Simulation summary

| Compound | Space group | Case | Functional | I vibrational energy ħω (lowest of three modes, frozen host lattice) [meV] | I vibrational energy ħω (middle of three modes, frozen host lattice) [meV] | Energy of the highest of the three local vibrational modes of I in a frozen host lattice [meV] |
|---|---|---|---|---|---|---|
| Ni3Si | Pm-3m | interstitial I, another low site, I takes a site of Si and pushes that atom out, I next to 11 Ni, one Si atom moved from its own site to a site of Ni, host Ni displaced off the lattice sites, 0.20 Å from the nearest ideal Si site | r2SCAN | 19 | 20 | 27 |